DFT results

TiW (space group Pmmn), neutral Ti vacancy (next to 6 Ti and 8 W), 32-atom cell
functional: HSE12
density of states N(E) averaged over approximately E_F ± 0.4 eV: 0.735 states/eV per atom

Hf3Pd2Ru, (110)-oriented slab, roughly 9 Å in thickness, outermost Pd sites occupied by Cu
functional: HSE
E_vac − E_F: 3.97 eV

AlInO2Sr6 (space group No. 225)
functional: vdW-DF-cx
density of states N(E) averaged over approximately E_F ± 0.4 eV: 0.684 states/eV per atom
Voigt–Reuss–Hill shear modulus: 25.30 GPa
E_Hill: 63.41 GPa
highest Γ-point phonon frequency of the simulation cell: 307.2 cm⁻¹
enthalpy of mixing ΔH_mix from the Pm-3m end members Sr3InO and Sr3AlO: 0.164 meV atom⁻¹
ν_VRH: 0.253

PtRhScSn (space group No. 119)
functional: r²SCAN
density of states N(E) averaged over approximately E_F ± 0.4 eV: 0.436 states/eV per atom

GeNiTa (space group No. 189), neutral Ni(Ta) defect, cell size N_atoms = 27
functional: HSE
density of states N(E) averaged over approximately E_F ± 0.4 eV: 0.401 states/eV per atom

CrFeMo (space group No. 65)
functional: r2SCAN+SOC
remark: doubtful
total magnetic moment per atom: 0.62 μ_B/atom

As3Ga3InP (space group No. 1), (010) facet, 6.0 Å slab
functional: r²SCAN
surface energy γ: 0.72 J/m2

Ag2Pt6Zn (space group No. 69)
functional: v2-sregTM
computed band gap E_g: 0.00 eV